First-principles data

| formula | space group | case | theory | remark | result |
|---|---|---|---|---|---|
| InGaZnO₄ in the amorphous phase | - | In atom (bonded to 6 O; 3.66 Å from the defect) at an O vacancy holding one H (charge -1; as H on metal; the missing O was bonded to 2 Ga and 1 Zn; nearest metals Ga at 1.9 Å, Zn at 2.1 Å, Ga at 2.7 Å, Ga at 3.1 Å and Zn at 3.4 Å) | HSE06 on r²SCAN geometries | such values missed their lab check, which had only other elements; a learned potential made the glass; it may ionize in a larger cell; metals trap two of the electrons, and in HSE06 such forms are almost never as stable as charge +1; the sign means little, as η is near 1 | QCC C_Q for In-115 -172 MHz |
| Ne–Hf pair (neutral atoms, isolated) | - | lowest electronic state found | scalar-relativistic r²SCAN | - | E_HOMO at R = 2 Å -3.24 eV; E_HOMO at R = 2.2 Å -3.33 eV; E_HOMO at R = 2.4 Å -3.52 eV; E_HOMO at R = 2.6 Å -3.58 eV; E_HOMO at R = 2.8 Å -3.61 eV; E_HOMO at R = 3 Å -3.68 eV |
| the reaction AlH(CH3)2Br* → AlH(CH3)2* + Br* on Al-terminated γ-TiAl(110) | - | - | r²SCAN+rVV10//rev-vdW-DF2 | this method puts whole depositions too far uphill; a bond is so stretched that an adsorbate may be little more than its pieces; the slab's lower magnetic state isn't used | reaction energy with each species adsorbed separately 0.15 eV |
| SnO₂ cluster model Sn(OH)₂F-OSn(OH)₃ in the intermediate state of its Sn–O bond-breaking reaction with HF in water | - | 3 further explicit waters, etchant at 1 mol/L, a path on which the metal first binds the new group; at this point: with the bond whole and a new group other than water on the metal | ωB97M-V/SMD//B3LYP-D4 | - | WBI(Sn–O_leaving) 0.46; central Sn atomic charge (IAO) 2.06 e; partial charge on the leaving oxygen from intrinsic atomic orbital analysis -0.85 e |
| HNEt2 adsorbed on a free monolayer of MoS2 | - | coverage 0.72 per nm², intact | r²SCAN+rVV10 | - | shortest nonbonded H···S distance between adsorbate H and surface S 2.86 Å |
| aluminum–yttrium co-doped tetragonal ZrO₂ (P42/nmc), on 6.25% and 6.25% of cation sites respectively, with 3.12% of O sites vacant as compensation | - | stress-free, one quasi-random Zr28Al2Y2O62 cell | hybrid DFT (HSE06) | not checked against measurements; the tetragonal cell is distorted, and is tetragonal only on average | average ion-clamped dielectric constant ε∞ 4.56 |
| S–Hf pair (neutral atoms, isolated) | - | lowest electronic state found, spin-unrestricted | scalar-relativistic CCSD(T) | unlike r2SCAN's | number of unpaired electrons (nα − nβ) at r = 0.9 Å 0.00; number of unpaired electrons (nα − nβ) at r = 1.2 Å 2 |
| Rh_5/ML-MoTe₂ (ML = monolayer) | - | lowest form found, unreacted with the surface | DFT (PBEsol) | the same calculation in r2SCAN+rVV10 missed its lab check; rests on an intact structure that is metastable against reacting with the surface | reaction energy for dissociation into adsorbed fragments of 3 and 2 atoms 0.71 eV |
| monoclinic HfO₂ | P2₁/c | V_O–In_Hf, charge 0, spin 1/2, on the O site with 3 Hf at a mean 2.08 Å, about C1 symmetry, nucleus: O with 3 Hf at 2.10 to 2.21 Å and 1 In at 2.29 Å, 2.29 Å from the atom with the most spin | hybrid DFT (HSE06) | this charge is never the stable one | smallest-magnitude principal value of the ¹⁷O hyperfine tensor -18.9 MHz; oxygen-17 hyperfine interaction tensor eigenvalue with the middle absolute value -19.0 MHz; ¹⁷O HFC principal value Aii (greatest in magnitude) -28.7 MHz; core-polarisation term of the isotropic ¹⁷O HFCC 2.23 MHz |
| α-Al2O3 | R-3c | C on O's site, charge 0, C2 symmetry, local vibrational mode: the only one | HSE06 at r²SCAN's lattice | its lab check passed, but had no case like this; may lie within the host's longitudinal optical band | harm. freq. 907 cm^-1 |
| gas-phase dissociative ionization e⁻ + AlMe(OMe)2 → Al(OMe)2 + CH3⁺ + 2 e⁻ | - | - | B2GP-PLYP-D3(BJ)//ωB97X-D3(BJ) | not checked against measurements | thermochemical threshold at 0 K 13.29 eV |
| β-Si₃N₄(0001) passivated by 6.0 NH₂ and 6.0 NH per nm² | - | etch step (*N)2(*NH)Si(NH2) + HF(g) → (*N)2(*NH)SiF + NH3(g) (HF replacing NH2, with a neighbouring group of the surface as the proton's relay), 1.50 nm² cell | ωB97M-V//r²SCAN+rVV10 | r2SCAN+rVV10 missed its lab check on barriers; a higher saddle may lie on the way; the saddle covers only a later part of the step | energy barrier from the adsorbed state 1.65 eV; transition state energy with respect to the separated reactants 0.97 eV |
| free-standing Hf₀.₅Zr₀.₅O₂ slab (parent phase: monoclinic P21/c, orientation: (100), cation layers: 6) | - | Hf and Zr in alternate planes, with 4 H2O taken up on each face per 27 Å² cell | one-shot HSE06 on r²SCAN+rVV10 orbitals and geometries | not checked against measurements | relative energy (references: bulk monoclinic P21/c and free H₂O, 0 K) -172.0 meV per cation |
| B11 TiCu | - | r2SCAN structure | DFT (r2SCAN) | - | a-axis ρ₀λ figure of merit in the constant-mean-free-path approximation 9.80 ×10⁻¹⁶ Ω m²; ρ₀λ product along c (constant mean free path approximation) 16.0 ×10⁻¹⁶ Ω m²; product of bulk resistivity and electron mean free path ρ0λ (constant λ, conductivity averaged over directions) 11.3 ×10⁻¹⁶ Ω m² |
| the aqueous cleavage of the Si-Si bond of Si(GeH3)2(OH)-SiH3 (a cluster model of SiGe) by F⁻ | - | 3 further explicit waters, etchant at 1 mol/L, associative path | r²SCAN-D4/SMD//B3LYP-D4 | this method missed its lab check | G_rel of the reactant complex (RC) at 25 °C, with the infinitely separated reactants set to zero 12.4 kJ/mol; ΔG‡(TS1) vs. separated reactants (Si–F formation, 25 °C) 36.0 kJ/mol; free energy of intermediate 1 (adduct) at 25 °C with respect to the separated reactants 27.6 kJ/mol; G_rel of the second TS (Si–Si bond rupture, 25 °C, zero at the isolated reactants) 71.8 kJ/mol; Gibbs free energy of the second intermediate (bond cleaved, new group on the central atom) relative to the separated reactants at 25 °C 53.5 kJ/mol; relative Gibbs energy of the post-reaction complex (25 °C, separated reactants as zero) -54.6 kJ/mol |
| atomic H adsorbed on bare tetragonal SrTiO3(001), SrO-ended | - | coverage 0.83 per nm² | rev-vdW-DF2//r²SCAN+rVV10 | not checked against measurements; a self-trapped state could be lower; the gap nearly closes, so it's sensitive to the cell and method; the real surface's reconstruction is left out; a bond of the surface opens | adsorbate binding energy Eb (more negative = stronger binding) -2.36 eV; adsorption energy using one-half the total energy of free H₂ as the zero 0.07 eV |
| diamond cubic Si | Fd-3m | Al on Si's site next to interstitial O, charge -1, C1 but nearly Cs symmetry, atom: the defect's Al, with 1 O and 3 Si as neighbours | DFT (r2SCAN) | - | Einstein wavenumber ν̃_E in the stiffest direction with the remaining atoms held fixed 526 cm^-1; second-highest vibrational wavenumber from the single-atom partial Hessian (all other atoms frozen) 356 cm^-1; single-atom vibrational frequency in the softest direction with all other atoms frozen 354 cm^-1 |
| CoSi2 | Fm-3m | free-standing 0.71 nm thick (100) film, 5 atomic layers, both faces Si-terminated, with 7.1 F atoms/nm² adsorbed in an ordered layer on the top face | RPBE on rescaled r²SCAN geometries | not checked against measurements | surface binding energy per adsorbed F atom with respect to ½ F₂ (negative if favourable, not ZPE-corrected) -3.93 eV |
| gaseous Ni(OH)2⁺ | - | cation of: dihydroxonickel | ωB97M-V//ωB97X-D3(BJ) | - | spin degeneracy of the electronic ground state 4 |
| the aqueous cleavage of the Si-C bond of SiF3-CH3 (a cluster model of a low-k organosilicate) by HF2⁻ | - | 1 further explicit water, etchant at 1 mol/L, associative path | r²SCAN-D4/SMD//B3LYP-D4 | this method missed its lab check; with so few waters the separated reactants lie too high, so the etchant seems too reactive | G_rel of the reactant complex (RC) at 25 °C, with the infinitely separated reactants set to zero 25.6 kJ/mol; activation free energy ΔG‡ from the isolated reactants to TS1 at 25 °C (H transfer with formation of the Si-F bond) 28.0 kJ/mol; ΔG(INT) vs. separated reactants (adduct, 25 °C) 3.8 kJ/mol; Gibbs energy of the second transition state relative to the separated reactants (Si-F forms, Si-C breaks and 2 H transfers, 25 °C) 107.5 kJ/mol; relative Gibbs energy of the post-reaction complex (25 °C, separated reactants as zero) -119.9 kJ/mol |
| Ce(C₅H₇O₂)(OH)(H₂O)₅⁺ (aq) | - | dodecahedral, doublet, ligand bound by 2 carbonyl O; ligand, in any protonation state: acetylacetonate | ωB97M-V/SMD//B3LYP-D4 with no outer waters | - | net atomic charge of cerium from intrinsic atomic orbitals 1.33 e; intrinsic atomic orbital charge on the acetylacetonate ligand -0.52 e; average IAO charge per water ligand 0.14 e; net charge of the coordinated OH group in the intrinsic atomic orbital basis -0.51 e; IAO charge on the most positive H 0.425 e; spin population at the Ce center 1.01 |
| O vacancy holding one H in amorphous In-Zn oxide (In:Zn = 1:3) | - | charge -1, with H bonded to Zn at 1.63 Å, Zn at 1.71 Å, and 2.35 Å from the nearest O | DFT (r2SCAN) | a learned potential made the glass; this method's wavenumbers just missed their lab check | maximum harmonic vibrational wavenumber of H 1776 cm^-1; net charge on H by Bader partitioning -0.44 e |
| tetragonal (P42/nmc) ZrO₂:Be with Be at a cation-site fraction of 3.12% and compensating V_O at an O-site fraction of 1.56% | - | stress-free, one quasi-random Zr31BeO63 cell | r²SCAN+rVV10 | not checked against measurements | min(apc, bpc, cpc) 5.078 Å; intermediate pseudo-cubic cell parameter 5.080 Å; longest pseudocubic lattice parameter 5.191 Å |
| electron-impact cracking of CH₂FCN gas to CHFCN⁺ + H + 2e⁻ | - | parent molecule: fluoroacetonitrile | PBE0-D3(BJ)//ωB97X-D3(BJ) | - | thermochemical threshold at 0 K 13.64 eV |